When an O dangling bond (backed by one Si) near the interface of SiO2 on Si(001) (model 3) (5.4 Å into the amorphous SiO2 from interface 1) is calculated with HSE06 (remark: one site in one model), the net magnetic moment (spin only) in charge state 0 is 1 Bohr magnetons, the shortest bond distance from the O atom, to a neighbouring Si, charge state 0 is 1.654 Å, the IAO charge of the O atom, charge state 0 is -0.50 e and the maximum on-site spin moment from Hirshfeld partitioning, on O, charge state 0 is 0.87 Bohr magnetons. We ran HSE06 on an O-vacancy center (2 adjacent O exchanged for 2 N) near the interface in model 2 of the all-amorphous SiO2-on-InGaZnO4 heterostructure (in the amorphous InGaZnO4, 1.3 Å away from interface 2) (remark: one site in one model) and found that its net magnetic moment (spin only) in charge state 0 is 0.00 Bohr magnetons. When an O dangling bond (backed by one Si) near the interface of SiO2 on the polar faces of 4H-SiC (3.3 Å from interface 1 on the amorphous SiO2 side, Si-face (0001) 4H-SiC/SiO2 interface) is calculated with HSE06 (remark: one site in one model), the net magnetic moment (spin only) in charge state 0 is 1 Bohr magnetons, the shortest bond distance from the O atom, to a neighbouring Si, charge state 0 is 1.647 Å, the IAO charge of the O atom, charge state 0 is -0.49 e and the maximum on-site spin moment from Hirshfeld partitioning, on O, charge state 0 is 0.87 Bohr magnetons.